First-principles data

Q: What does LAK on r2SCAN geometries give for an In atom (with a share of the trapped electrons; neighbours O at 2.13, 2.17 and 2.17 Å; nearest metal Ga at 2.63 Å; 3.52 Å from the defect) at interstitial H (charge -1; as a hydroxyl; nearest metals Zn at 2.6 Å, Ga at 2.6 Å, Ga at 2.7 Å, In at 3.3 Å and In at 3.3 Å) in amorphous oxide with a metal composition of In:Ga:Zn = 1:3:2 (remark: such values missed their lab check, which had only other elements; a learned potential made the glass; metals trap two of the electrons, and in HSE06 such forms are almost never as stable as charge +1)?
A: The quadrupole coupling C_Q of ¹¹⁵In is -356 MHz and the field-gradient asymmetry η is 0.70.

Task: estimate the PBE0-D3(BJ)//ωB97X-D3(BJ) result for the gas-phase dissociative electron attachment e⁻ + Hf(OEt) → Hf + OEt⁻ (remark: not checked against measurements; an atom's spin-orbit lowering may be too small).
Answer: thermochemical threshold energy at 0 K 3.60 eV

Task: estimate the r2SCAN on r2SCAN+rVV10 geometries result for a surface O atom (bonded to 2 Hf, and to Si of the adsorbate; 0.5 Å below the adsorbate-free surface's top heavy atom) beside reacted Si2Cl6 (split into Cl5Si2 (on Hf and O) and Cl (on Hf)) on hydroxylated m-HfO2(-111) with terminal and bridging OH coverages of 2.3 and 2.3 nm⁻² (surface concentration Γ = 0.76 nm⁻²) (remark: other products may be lower).
Answer: Bader charge of O (ground state) -1.50 e and Bader charge of O (with the core hole, counting its charge) -0.89 e

Task: estimate the B2GP-PLYP-D3(BJ)//ωB97X-D3(BJ) result for the gas-phase dissociative electron attachment e⁻ + IrHCl → IrH⁻ + Cl (remark: not checked against measurements; spin-contaminated).
Answer: thermochemical threshold energy at 0 K 2.16 eV

Task: estimate the DFT-LDA result for layered hexagonal (held flat) Al0.83Sc0.17N with Lu on 8.33% of the cation sites (stress-free, one quasi-random Al36Sc8Lu4N48 cell) (remark: not checked against measurements).
Answer: lattice constant a 3.389 Å and lattice constant c 4.240 Å

Q: What does r2SCAN+rVV10 give for the reaction PhPO3H2 → C6H6O3P* + H* (by O-H scission, with the H going to the surface's N; PhPO3H2 = phenylphosphonic acid) on bare TiN(100) (1.16 nm² cell) (remark: not checked against measurements)?
A: The reaction energy (from the separated reactants to the adsorbed products) is -3.08 eV.

Task: estimate the PBE0-D3(BJ)//ωB97X-D3(BJ) result for the gas-phase dissociative electron attachment e⁻ + Ir(Me-amd)(C2H4)2 → Ir(Me-amd)(C2H4)⁻ + C2H4 (Me-amd: N,N'-dimethylacetamidinato) (remark: not checked against measurements).
Answer: thermochemical threshold energy at 0 K 1.31 eV

Q: What does ωB97M(2)//PBE0-D3(BJ) give for the gas-phase reaction Al(iPr-amd)Cl2 → Al(CH3)Cl2 + CH3CH(CH3)NC(CH3)NCHCH3 (iPr-amd: N,N'-diisopropylacetamidinate) (remark: not checked against measurements)?
A: The reaction enthalpy at 298 K is 287.1 kJ/mol.